First-principles data

Crystal & System & Method & Remark & O K-edge XAS onset shift vs. the same atom in the defect-free structure [eV] & O K-edge XANES centroid shift (same atom, with defect minus without) [eV] \\
\hline
a-InGaZnO4 (low density, 5.53 g/cc) & O atom (of a hydroxyl; neighbours Ga at 2.12 Å (which has 5 O), In at 2.23 Å (6 O), In at 2.27 Å (5 O); H at 0.964 Å; 0.96 Å from the defect) at interstitial H (charge +1; as a hydroxyl; nearest metals In at 2.6 Å, Ga at 2.6 Å, In at 3.0 Å, Ga at 3.0 Å and Zn at 3.5 Å) & LAK with a full core hole on r2SCAN geometries & such values missed their lab check; a learned potential made the glass; includes a lasting rearrangement of the glass & 1.49 & 0.59 \\